First-principles data

r2SCAN meta-GGA gives triclinic HfTa2AlC4 (hafnium tantalum aluminum carbide) [#1] (P1-type order, 58% pairs of dissimilar atoms) a density of 11.49 g/cm³, a mean distance to the nearest neighbour of 2.198 Å, a lattice constant a of 5.459 Å, a lattice constant b of 6.310 Å and a lattice constant c of 6.318 Å.

MACE-MPA-0 (machine-learned potential) gives tetragonal AlAgSiO4 [#82] (remark: without LO-TO splitting) a top optical phonon of 1037 cm-1.

DFT (PBEsol) gives hexagonal CuCoS2 (copper cobalt sulfide) [#194] a calculated smallest direct gap of 0.583 eV.

r2SCAN meta-GGA gives cubic intermetallic PdAl2 [#225] a volume of 17 Å³/atom.

DFT (PBEsol) gives Sc8Si2N2Se3S [C2/m] an energy of formation of -1.4 eV/atom.

PET-OMat-S (machine-learned potential) predicts that tetragonal intermetallic NiAg3 [#129] has a shear modulus (Hill average) of 30.93 GPa, a Young's modulus (Hill average) of 84.13 GPa, an elastic constant C11 of 140.9 GPa, an elastic constant C12 of 69.82 GPa, an elastic constant C13 of 90.67 GPa and an elastic constant C33 of 116.8 GPa.

r²SCAN+D3(BJ) predicts that triclinic C20H14N2 [#2] (remark: doubtful: the cell isn't fully relaxed) has a calculated smallest direct gap of 2.310 eV.

r²SCAN+D3(BJ) predicts that WMo2TaSe8 [P3m1] has a bulk modulus of 52 GPa.

PET-OMAD-S+D3(BJ) (machine-learned potential) predicts that triclinic C18H12Br4 [#2] (+2.4% (001) biaxial strain, out-of-plane dimension fixed) has an energy relative to the unstrained cell of 0.906 meV/atom and a mean in-plane stress, positive in tension of 0.459 GPa.

r2SCAN meta-GGA predicts that NaCl3 [R-3m] has an energy of formation of -1.0 eV/atom.

r2SCAN meta-GGA gives tetragonal intermetallic Pt4Cu2InGa [#123] a density of 15.43 g/cm³, a mean distance to the nearest neighbour of 2.660 Å, a lattice constant a of 2.920 Å, a lattice constant c of 27.57 Å and a mean distance from the Cu site to its 12 nearest neighbours of 2.742 Å.

r2SCAN meta-GGA predicts that Mg2Cu3ZnO6 [Pm] (remark: doubtful: a missing or small moment may come from starting with too little spin, or none) has a calculated band gap of 0.0 eV.